{"formula": "underdense amorphous InGaZnO4 of density 4.75 g/cm³", "case": "Ga atom (bonded to 4 O; 3.10 Å from the defect) at interstitial H (charge +1; as a hydroxyl; nearest metals Ga at 2.3 Å, Ga at 2.6 Å, In at 2.7 Å, Ga at 2.9 Å and Ga at 3.1 Å)", "xc": "r2SCAN", "remark": "such values missed their lab check; a learned potential made the glass; includes a lasting rearrangement of the glass", "⁷¹Ga QCC (C_Q) [MHz]": 19.7, "electric-field-gradient (EFG) asymmetry η": 0.66}